Calculated properties

| formula | symmetry | case | functional | remark | result |
|---|---|---|---|---|---|
| cubic Ta2WMo | Fm-3m, cubic | - | LDA (VWN) | doubtful | N(E) within ~0.2 eV of EF 0.700 states/eV per atom; Fermi velocity averaged over the Fermi surface 6.869 10⁵ m/s |
| ZrCu2Sn | Fm-3m | - | PBEsol | - | N(E) within ~0.2 eV of EF 0.430 states/eV per atom; Fermi velocity averaged over the Fermi surface 4.836 10⁵ m/s; G_Hill 32.26 GPa; VRH Young's modulus 89.39 GPa; C11 155.3 GPa; C12 117.2 GPa |
| TiPd3Zn2 | P4/mmm | - | r2SCAN+D3(BJ) | - | N(E) within ~0.2 eV of EF 0.366 states/eV per atom; degree of spin polarisation around EF 25.87 %; largest atomic spin magnetic moment 0.667 μB |
| PdTe2 | P-3m1 | - | PBEsol | - | N(E) within ~0.2 eV of EF 0.486 states/eV per atom; Fermi velocity averaged over the Fermi surface 6.648 10⁵ m/s |
| hexagonal Ti2Se | P63/mmc, hexagonal | - | WC | - | N(E) within ~0.2 eV of EF 0.671 states/eV per atom |
| tetragonal BaRu2SiP | I4mm, tetragonal | - | r²SCAN | - | N(E) within ~0.2 eV of EF 0.409 states/eV per atom; directionally averaged bare plasma frequency 3.619 eV; unscreened plasma energy in the basal plane 3.365 eV; c-axis unscreened plasma energy 4.079 eV; bulk resistivity × MFP, directional mean 19.81 10⁻¹⁶ Ω m²; in-plane ρλ product 23.24 10⁻¹⁶ Ω m² |
| tetragonal BaRh2GaAs | I4mm, tetragonal | +1% biaxial strain parallel to (100), zero out-of-plane strain | LAK | - | N(E) within ~0.2 eV of EF 0.261 states/eV per atom |
| tetragonal La2GaSi2 | P4/mbm, tetragonal | in the unit cell of Y2GaSi2 | r2SCAN+SOC | - | N(E) within ~0.2 eV of EF 0.427 states/eV per atom |
| hexagonal Mn2Ge | P63/mmc, hexagonal | +1% biaxial strain parallel to (0001), zero out-of-plane strain | WC | - | N(E) within ~0.2 eV of EF 0.924 states/eV per atom; degree of spin polarisation around EF -27.42 %; largest atomic spin magnetic moment 2.685 μB |
| SrAlPt2Ga4 | Amm2 | - | r²SCAN | - | N(E) within ~0.2 eV of EF 0.346 states/eV per atom |
| Ni3In | Pm-3m | -2.4% uniaxial strain along [001] | r2SCAN+SOC | - | N(E) within ~0.2 eV of EF 0.722 states/eV per atom; largest atomic spin magnetic moment 0.359 μB; magnitude of the largest atomic orbital magnetic moment 0.025 μB |
| HfPt2 | I4/mmm | - | HSE06 | - | N(E) within ~0.2 eV of EF 0.417 states/eV per atom; Fermi velocity averaged over the Fermi surface 5.401 10⁵ m/s; G_Hill 57.99 GPa; VRH Young's modulus 159.0 GPa; Voigt-Reuss-Hill Poisson ratio ν_VRH 0.371 |
| alpha-Sn | Fd-3m | -1% uniaxial strain along [110] | v2-sregTM | - | N(E) within ~0.2 eV of EF 0.039 states/eV per atom |
| BaMgCu2P2 | P-3m1 | - | r2SCAN+SOC | - | N(E) within ~0.2 eV of EF 0.081 states/eV per atom |
| cubic Rh3Ir | Pm-3m, cubic | - | SCAN | - | N(E) within ~0.2 eV of EF 1.172 states/eV per atom; Fermi velocity averaged over the Fermi surface 5.335 10⁵ m/s |
| tetragonal W2IrNiCu2Al2 | P-4m2, tetragonal | - | r2SCAN+rVV10 | - | N(E) within ~0.2 eV of EF 0.725 states/eV per atom |